Computed values

LuRu3B2 (P6/mmm) by r²SCAN (remark: not checked against measurements; the phonons aren't converged; the lattice has imaginary phonons at 295 K in one or more functionals) => ρ₀λ product along a (constant mean free path approximation) 13.3 ×10⁻¹⁶ Ω m², (ρ₀λ)_c, constant mean free path 8.43 ×10⁻¹⁶ Ω m², direction-averaged ρ₀λ product (constant mean free path approximation) 11.2 ×10⁻¹⁶ Ω m²
B31 RhGe, r²SCAN meta-GGA geometry, axes labelled c, a, b from longest to shortest by LAK => ρ₀λ product along a (constant mean free path approximation) 33.2 ×10⁻¹⁶ Ω m², (ρ₀λ)_b, constant mean free path 7.73 ×10⁻¹⁶ Ω m², (ρ₀λ)_c, constant mean free path 18.5 ×10⁻¹⁶ Ω m², resistivity × mean free path (constant MFP, based on direction-averaged conductivity) 14.1 ×10⁻¹⁶ Ω m²
pyrite-type NiAs2 (Pa-3), r²SCAN geometry by PBEsol => ρ₀λ figure of merit in the constant-mean-free-path approximation 27.8 ×10⁻¹⁶ Ω m²
Hf2Pd (I4/mmm), r²SCAN geometry by LAK => ρ₀λ product along a (constant mean free path approximation) 11.8 ×10⁻¹⁶ Ω m², (ρ₀λ)_c, constant mean free path 12.8 ×10⁻¹⁶ Ω m², resistivity × mean free path (constant MFP, based on direction-averaged conductivity) 12.1 ×10⁻¹⁶ Ω m²
LiIr (P-6m2) by RPBE (remark: not checked against measurements) => ρ₀λ product along a (constant mean free path approximation) 5.48 ×10⁻¹⁶ Ω m², (ρ₀λ)_c, constant mean free path 943 ×10⁻¹⁶ Ω m², direction-averaged ρ₀λ product (constant mean free path approximation) 8.20 ×10⁻¹⁶ Ω m²
La2B3Cl (P-6m2), r²SCAN geometry by HSE06 => ρ₀λ product along a (constant mean free path approximation) 57.6 ×10⁻¹⁶ Ω m², (ρ₀λ)_c, constant mean free path 34.2 ×10⁻¹⁶ Ω m², resistivity × mean free path (constant MFP, based on direction-averaged conductivity) 46.9 ×10⁻¹⁶ Ω m²
NaAuIn2 (Cmcm), r2SCAN structure, axes a < c < b by HSE06 => ρ₀λ product along a (constant mean free path approximation) 15.6 ×10⁻¹⁶ Ω m², (ρ₀λ)_b, constant mean free path 27.0 ×10⁻¹⁶ Ω m², (ρ₀λ)_c, constant mean free path 16.6 ×10⁻¹⁶ Ω m², resistivity × mean free path (constant MFP, based on direction-averaged conductivity) 18.6 ×10⁻¹⁶ Ω m²
PdBi (P21/c), crystal structure from r2SCAN, cell edges a, c, b in order of increasing length by HSE06 => resistivity × mean free path (constant MFP, based on direction-averaged conductivity) 14.7 ×10⁻¹⁶ Ω m²
CaAg2Ge2 (I4/mmm) by TASK (remark: not checked against measurements) => ρ₀λ product along a (constant mean free path approximation) 18.8 ×10⁻¹⁶ Ω m², (ρ₀λ)_c, constant mean free path 12.1 ×10⁻¹⁶ Ω m², direction-averaged ρ₀λ product (constant mean free path approximation) 15.9 ×10⁻¹⁶ Ω m²
SrAuIn (Pnma), r²SCAN meta-GGA geometry, axes labelled c, a, b from longest to shortest by r2SCAN with spin–orbit coupling => ρ₀λ product along a (constant mean free path approximation) 42.1 ×10⁻¹⁶ Ω m², (ρ₀λ)_b, constant mean free path 23.4 ×10⁻¹⁶ Ω m², (ρ₀λ)_c, constant mean free path 26.7 ×10⁻¹⁶ Ω m², resistivity × mean free path (constant MFP, based on direction-averaged conductivity) 28.8 ×10⁻¹⁶ Ω m²
ZrRuAs (P-62m), r2SCAN structure by PBEsol => ρ₀λ product along a (constant mean free path approximation) 34.6 ×10⁻¹⁶ Ω m², (ρ₀λ)_c, constant mean free path 7.71 ×10⁻¹⁶ Ω m², resistivity × mean free path (constant MFP, based on direction-averaged conductivity) 16.0 ×10⁻¹⁶ Ω m²
YZn3 (Pnma), r2SCAN structure, axes b < a < c by PBEsol => ρ₀λ product along a (constant mean free path approximation) 17.0 ×10⁻¹⁶ Ω m², (ρ₀λ)_b, constant mean free path 14.2 ×10⁻¹⁶ Ω m², (ρ₀λ)_c, constant mean free path 23.1 ×10⁻¹⁶ Ω m², resistivity × mean free path (constant MFP, based on direction-averaged conductivity) 17.4 ×10⁻¹⁶ Ω m²
Ti3AuH3 (Pm-3n), r²SCAN geometry by HSE06 => ρ₀λ figure of merit in the constant-mean-free-path approximation 31.0 ×10⁻¹⁶ Ω m²
SrAlSi (P-6m2), r²SCAN geometry by PBEsol => ρ₀λ product along a (constant mean free path approximation) 16.4 ×10⁻¹⁶ Ω m², (ρ₀λ)_c, constant mean free path 24.8 ×10⁻¹⁶ Ω m², resistivity × mean free path (constant MFP, based on direction-averaged conductivity) 18.5 ×10⁻¹⁶ Ω m²
RhBe (Pm-3m), r2SCAN structure by r2SCAN with spin–orbit coupling => ρ₀λ figure of merit in the constant-mean-free-path approximation 5.43 ×10⁻¹⁶ Ω m²
α-V3S, r²SCAN geometry by r²SCAN => ρ₀λ product along a (constant mean free path approximation) 26.0 ×10⁻¹⁶ Ω m², (ρ₀λ)_c, constant mean free path 15.5 ×10⁻¹⁶ Ω m², resistivity × mean free path (constant MFP, based on direction-averaged conductivity) 21.2 ×10⁻¹⁶ Ω m²
Ni3Sb (Pmmn), with b the longer of the a and b axes by r2SCAN with spin–orbit coupling (remark: not checked against measurements) => ρ₀λ product along a (constant mean free path approximation) 6.89 ×10⁻¹⁶ Ω m², (ρ₀λ)_b, constant mean free path 11.7 ×10⁻¹⁶ Ω m², (ρ₀λ)_c, constant mean free path 8.84 ×10⁻¹⁶ Ω m², direction-averaged ρ₀λ product (constant mean free path approximation) 8.74 ×10⁻¹⁶ Ω m²
LaPd2Al2 (P4/nmm), r²SCAN geometry by HSE06 => ρ₀λ product along a (constant mean free path approximation) 9.55 ×10⁻¹⁶ Ω m², (ρ₀λ)_c, constant mean free path 37.8 ×10⁻¹⁶ Ω m², resistivity × mean free path (constant MFP, based on direction-averaged conductivity) 12.7 ×10⁻¹⁶ Ω m²
L12 Ag3In, r²SCAN geometry by r²SCAN => ρ₀λ figure of merit in the constant-mean-free-path approximation 9.11 ×10⁻¹⁶ Ω m²
CuAu3 (Pm-3m), r2SCAN structure by r2SCAN with spin–orbit coupling => ρ₀λ figure of merit in the constant-mean-free-path approximation 11.1 ×10⁻¹⁶ Ω m²
YAgPb (P-62m), r2SCAN structure by r2SCAN with spin–orbit coupling => ρ₀λ product along a (constant mean free path approximation) 156 ×10⁻¹⁶ Ω m², (ρ₀λ)_c, constant mean free path 72.3 ×10⁻¹⁶ Ω m², resistivity × mean free path (constant MFP, based on direction-averaged conductivity) 112 ×10⁻¹⁶ Ω m²
NbAu2 (P6/mmm), r²SCAN geometry by HSE06 (remark: the lattice has imaginary phonons at 295 K in one or more functionals) => ρ₀λ product along a (constant mean free path approximation) 36.0 ×10⁻¹⁶ Ω m², (ρ₀λ)_c, constant mean free path 9.43 ×10⁻¹⁶ Ω m², resistivity × mean free path (constant MFP, based on direction-averaged conductivity) 18.6 ×10⁻¹⁶ Ω m²
LuIr3B2 (P6/mmm) by HSE06 (remark: not checked against measurements; the lattice has imaginary phonons at 295 K in one or more functionals) => ρ₀λ product along a (constant mean free path approximation) 26.1 ×10⁻¹⁶ Ω m², (ρ₀λ)_c, constant mean free path 12.2 ×10⁻¹⁶ Ω m², direction-averaged ρ₀λ product (constant mean free path approximation) 18.9 ×10⁻¹⁶ Ω m²
YAgSn (P63mc), r2SCAN structure by r²SCAN => ρ₀λ product along a (constant mean free path approximation) 68.2 ×10⁻¹⁶ Ω m², (ρ₀λ)_c, constant mean free path 145 ×10⁻¹⁶ Ω m², resistivity × mean free path (constant MFP, based on direction-averaged conductivity) 82.8 ×10⁻¹⁶ Ω m²
monoclinic LaPt2Ge2 (P21/c), r2SCAN-optimized geometry with lattice parameters b < c < a by LAK => resistivity × mean free path (constant MFP, based on direction-averaged conductivity) 21.4 ×10⁻¹⁶ Ω m²
SrHg2 (Imma), structure optimized with r2SCAN, axes chosen so that c > b > a by LAK => ρ₀λ product along a (constant mean free path approximation) 18.4 ×10⁻¹⁶ Ω m², (ρ₀λ)_b, constant mean free path 17.8 ×10⁻¹⁶ Ω m², (ρ₀λ)_c, constant mean free path 19.6 ×10⁻¹⁶ Ω m², resistivity × mean free path (constant MFP, based on direction-averaged conductivity) 18.6 ×10⁻¹⁶ Ω m²
Ta2Co (I4/mcm), r²SCAN geometry by r²SCAN => ρ₀λ product along a (constant mean free path approximation) 12.3 ×10⁻¹⁶ Ω m², (ρ₀λ)_c, constant mean free path 12.5 ×10⁻¹⁶ Ω m², resistivity × mean free path (constant MFP, based on direction-averaged conductivity) 12.4 ×10⁻¹⁶ Ω m²
D03 LaMg3, r²SCAN geometry by r²SCAN => ρ₀λ figure of merit in the constant-mean-free-path approximation 17.4 ×10⁻¹⁶ Ω m²
HfRe2 (P63/mmc), r²SCAN geometry by PBEsol => ρ₀λ product along a (constant mean free path approximation) 12.9 ×10⁻¹⁶ Ω m², (ρ₀λ)_c, constant mean free path 10.6 ×10⁻¹⁶ Ω m², resistivity × mean free path (constant MFP, based on direction-averaged conductivity) 12.0 ×10⁻¹⁶ Ω m²
Ca2MgPt2 (Immm), r2SCAN structure, axes a < b < c by LAK => ρ₀λ product along a (constant mean free path approximation) 13.0 ×10⁻¹⁶ Ω m², (ρ₀λ)_b, constant mean free path 13.0 ×10⁻¹⁶ Ω m², (ρ₀λ)_c, constant mean free path 20.0 ×10⁻¹⁶ Ω m², resistivity × mean free path (constant MFP, based on direction-averaged conductivity) 14.7 ×10⁻¹⁶ Ω m²
YPdIn (P-62m), r²SCAN geometry by LAK => ρ₀λ product along a (constant mean free path approximation) 26.0 ×10⁻¹⁶ Ω m², (ρ₀λ)_c, constant mean free path 9.82 ×10⁻¹⁶ Ω m², resistivity × mean free path (constant MFP, based on direction-averaged conductivity) 16.8 ×10⁻¹⁶ Ω m²
C15 CaPt2 (Fd-3m), r2SCAN structure by PBEsol => ρ₀λ figure of merit in the constant-mean-free-path approximation 10.9 ×10⁻¹⁶ Ω m²